Simulation summary

RPA, on RPBE's structures gives the (1 1 2) surface plane of SrPtGe3 (space group I4mm) (sites: 1) an adsorption energy of H in the RPA of -0.09 eV.
RPA on RPBE's orbitals, for r2SCAN's lowest face gives Ta3NbC4 (space group Cmmm) a surface energy by the RPA of 1.95 J/m².
r2SCAN+rVV10 predicts that Ba3NiO4 (space group R-3c) has a computed band gap of 1.12 eV.
RPA on RPBE's orbitals, for r2SCAN's lowest face gives TbNi2Ge2 (space group I4/mmm) a surface energy by the RPA of 1.43 J/m².
r2SCAN gives the (11-23) surface plane of Ag8InGa7O16 (space group R-3m) a surface energy of 1.29 J/m2.
r2SCAN+U gives CsFeMo2O8 (space group P-3m1) an energy of a vacancy of O in a face of 3.25 eV.
r2SCAN, without spin-orbit coupling, at 300 K gives Sc2In4O9 (space group P-3c1) a density-of-states mass of the electrons of 0.32 mₑ and a density-of-states mass of the holes of 2.98 mₑ.
r2SCAN+rVV10 predicts that Sn4TeS3 (space group Pm) has a net moment of 0.00 μB/atom.
the study of adsorption in HSE06+D4 (starting from r2SCAN's structures) predicts that the (31-2) surface of HfTi4N4 (space group C2/m) has an adsorption energy of H by HSE06+D4 of -0.86 eV, an adsorption energy of OH by HSE06+D4 of -1.626 eV and an adsorption energy of H less that of OH by HSE06+D4 of 0.76 eV.
r2SCAN+rVV10 gives Pt2BiSb (space group P-6m2) a volume of 21.7 Å³/atom.
r2SCAN gives the (0 1 1) surface plane of Cs2Cd2O3 (space group P21/c) a surface energy of 0.35 J/m2.
r2SCAN+rVV10 gives otavite (cadmium carbonate) an energy of formation of -1.54 eV/atom. In experiments on it, the formation enthalpy is -1.556 eV/atom (otavite, 298 K).
the study of adsorption in HSE06+D4 (starting from r2SCAN's structures) gives the (0001) surface plane of In2Ga4O9 (space group P-3c1) an adsorption energy of H by HSE06+D4 of 0.363 eV.
r2SCAN predicts that interstitial nitrogen (N_i) in AlB2-type zirconium diboride (space group P6/mmm) has a volume that one added N atom takes up of 10.0 Å³ and a change of the cell's net moment with one N atom added of 0.00 μB.
r2SCAN gives ScTi2O5 (space group Cmcm) a bulk modulus of 179 GPa.
r2SCAN+rVV10 predicts that BiAl2S4 (space group P4/nnc) has a computed least direct gap of 3.03 eV.
band alignment in G0W0 (on r2SCAN's bands) gives the (11-20) surface plane of Na4Al3Si3O12(OH) (space group R3c) (remark: a learned potential puts a cut that couldn't be used 0.17 J/m² lower) an ionisation energy by G0W0 at the most stable face of 9.80 eV and an electron affinity by G0W0 of 1.65 eV.
a fit to the RPA's screening (on r2SCAN's bands) predicts that chlorotrifluoromethane (space group Cmc21) has an inverse range of the screening of 1.40 Å⁻¹.
r2SCAN+rVV10 predicts that PdAuIn2 (space group P-3m1) has a density of 10.58 g/cm³, an energy above competing phases of 29 meV/atom, a cohesive energy of 3.78 eV/atom and a states at Fermi level of 0.39 per eV per atom.
r2SCAN+rVV10 predicts that α-lead(II) oxide (space group P4/nmm) has a density of 9.30 g/cm³, an energy above competing phases of -198 meV/atom and a cohesive energy of 4.21 eV/atom. When PbO (P4/nmm) is measured, the density is 9.334 g/cm³ (litharge, tetragonal, X-ray) and the cohesive energy is 3.4214 eV per atom (red, 0 K).
r2SCAN+rVV10 gives the (0 0 1) surface plane of Ni2Te4I (space group C2/m) a surface energy of 0.20 J/m2.
r2SCAN+U predicts that Co3O2(BO3) (space group Pbam) has a shear modulus of 77 GPa and a Young's modulus of 204 GPa.
r2SCAN gives BaLaMgRuO6 (space group R3) a largest atomic moment of 1.53 μB, a magnetisation of 0.00 T and a lead of parallel spins over the best other order of -32 meV per magnetic atom.
LDA gives Ta3Cr3N (space group Fd-3m) (compare: mixture) a volume in LDA of 12.71 Å³ per atom, a formation energy in LDA of -0.560 eV per atom and a largest moment on an atom in LDA of 0.00 μB.
HSE06 predicts that ordoñezite (zinc antimonate) has an energy of formation of -1.45 eV/atom.
optB86b-vdW predicts that α-germanium monosulfide has a density of 4.20 g/cm³ and an energy above competing phases of -77 meV/atom. As measured, it has a density of 4.24 g/cm³ (orthorhombic, single crystal, calculated from X-ray cell).
HSE06 predicts that Pr(CN2)F (space group Cmcm) (remark: 4f levels left out) has a computed least direct gap of 3.96 eV.
r2SCAN predicts that orthorhombic Y2TiO5 (space group Pnma) has a hole self-trapping energy of 0.65 eV, a depth of the self-trapped hole's level of 1.84 eV and a depth of the level of a hole self-trapped on O of 1.84 eV.
r2SCAN predicts that the (112) surface of Pr5Si3 (space group I4/mcm) has a work function of 2.61 eV.
r2SCAN gives Gd8Lu7IrO24 (space group P-1) (remark: the magnetic order is undecided) a largest atomic moment of 6.85 μB, a magnetisation of 0.00 T and a lead of parallel spins over the best other order of -1 meV per magnetic atom.
HSE06 predicts that Zr6Nb2O17 (space group C2) has a computed band gap of 4.46 eV.
r2SCAN+U with 4.4 eV on Ni gives strontium nickel tungstate (space group P21/c) (face: (0 1 0), u: Ni 4.4) an overpotential of oxygen evolution of 1.36 V, a free energy of the step from OH to O of 2.59 eV and a free energy of adsorbed OH of 0.62 eV.